DFT results

r²SCAN+rVV10 gives AlGaSe$_{3}$TeZn [P1, triclinic] an electron effective mass m$_{e}$* at 7° to [11$\bar{1}$] of 0.22 mₑ, an electron effective mass m$_{e}$* at 8° to [1$\bar{1}$0] of 0.28 mₑ and an electron effective mass m$_{e}$* at 11° to [111] of 0.34 mₑ. DFT-r2SCAN gives Ac(HF)(BF4)2F [P21/m] an electron effective mass along a direction 28° from [001] of 0.57 mₑ, a m$_{n}$* at 28° to the bc-plane normal of 0.64 mₑ and an electron effective mass along [010] of 0.65 mₑ. DFT-r2SCAN gives Na2Si3O7·H2O [P21/c] an effective mass of electrons at an angle of 18° to the normal of the ab plane of 0.53 mₑ and an electron effective mass perpendicular to that direction of 0.52 mₑ. DFT-r2SCAN predicts that K2CAsPO7 [P21/m] has an electron effective mass along [010] of 0.49 mₑ, an electron effective mass m$_{e}$* at 2° to [101] of 7.0 mₑ and an electron effective mass in a direction tilted 26 degrees from the a axis of 30 mₑ. r²SCAN+rVV10 predicts that C14H14CuN8O12 [P-1] has an effective electron mass in the c direction of 22 mₑ. DFT-r2SCAN predicts that B$_{2}$O$_{6}$ScY [R$\bar{3}$, rhombohedral] has an in-plane electron effective mass m*$_{ab}$ of 1.9 mₑ and an effective electron mass in the c direction of 2.2 mₑ. r²SCAN+U predicts that FeGaTeO6 [P-31c] has an in-plane electron effective mass m*$_{ab}$ of 4.9 mₑ and an effective electron mass in the c direction of 25 mₑ. DFT-r2SCAN gives K2Np(BO3)2 [R-3m] an in-plane electron effective mass m*$_{ab}$ of 12 mₑ. r²SCAN+rVV10 predicts that FrLiCdSe2 [I-4m2] has an in-plane electron effective mass m*$_{ab}$ of 0.19 mₑ and an effective electron mass in the c direction of 0.21 mₑ. r²SCAN+rVV10 gives Ce$_{2}$Cs$_{3}$S$_{6}$U [C2/m, monoclinic] an electron effective mass along [010] of 0.53 mₑ, a m$_{e}$*[100] of 0.53 mₑ and an electron effective mass perpendicular to the ab plane of 0.63 mₑ. DFT-r2SCAN predicts that Br$_{2}$CaO [Cm, monoclinic] has an electron effective mass m$_{e}$* at 7° to [101] of 0.28 mₑ, an electron effective mass along [010] of 1.6 mₑ and an electron effective mass m$_{e}$* at 15° to [10$\bar{1}$] of 4.3 mₑ. DFT-r2SCAN predicts that BeP$_{2}$Sn [I$\bar{4}$2d, tetragonal] has an in-plane electron effective mass m*$_{ab}$ of 0.25 mₑ and an effective electron mass in the c direction of 1.9 mₑ.